Crystal & Case & Method & Remark & Partial charge of the attacked tellurium from Bader analysis [e] & QTAIM charge of the leaving O atom [e] & Bader charge on the N atom of the molecule [e] & QTAIM charge of the transferred H atom [e] \\
\hline
TeO2 in the amorphous state & reaction Te-O + NH3 → Te-NH2 + H-O of one molecule with one Te-O bond, at one 2.12 Å bond picked for a low product, with the attacked Te bonded to 4 O, and the leaving O to 2 Te at an angle of 141° to the bond, in the product & r²SCAN+rVV10 & a learned potential made the glass; other bonds change too & 2.36 & -1.27 & -1.30 & 0.64 \\